DFT (PBEsol) run on La2BeGeSiB (space group P6_3mc, no. 186) finished: incompressibility = 99 GPa
DFT (r2SCAN) run on PrZn3MnN4 (space group I4/m, no. 87) finished: formation energy per atom = -0.44 eV atom⁻¹